Simulation summary

Within CHGNet 0.3.0+D3(BJ) (machine-learned potential), ordered Hf0.5Zr0.5O2 [#4] ((001) in-plane biaxial strain of -3.6%, no out-of-plane cell relaxation) is found to have a strain-induced change in total energy of 45.29 meV atom⁻¹ and a ⟨σ∥⟩ (tension positive) of -18.19 GPa. Within MS2, ordered HgS0.5Se0.5 [#166] (remark: doubtful: it includes the strain energy of another functional's geometry) is found to have a formation energy from the elements of -0.01 eV/atom. Within HSE06@PBE, Hf2SnCaO6 [#123] is found to have a calculated band gap Eg of 4.00 eV. ReW2O9 [#123] was studied in GGA-PBEsol, where its N(E) within ~0.4 eV of EF equals 0.139 states/eV per atom.